With LAK on r2SCAN geometries, we obtain for an O atom (neighbours In at 2.15 Å (which has 6 O), In at 2.18 Å (5 O), In at 2.21 Å (5 O), In at 2.26 Å (5 O), Zn at 2.47 Å (4 O); 2.55 Å from the defect) at interstitial H (charge -1; as H on metal; nearest metals Zn at 1.7 Å, In at 1.9 Å, Zn at 2.9 Å, In at 2.9 Å and In at 3.4 Å) in low-density non-crystalline InGaZnO4 (mass density 5.53 g/cm³) (remark: such values missed their lab check; a learned potential made the glass; usually not the lowest form at this charge) a quadrupole coupling C_Q of ¹⁷O of -0.52 MHz and a field-gradient asymmetry η of 0.20.